Li2Ga2SO3 (Pc) by DFT (PBEsol) → mean O–neighbor distance (4 nearest neighbors) 1.946 Å, mean S–neighbor distance (4 nearest neighbors) 2.301 Å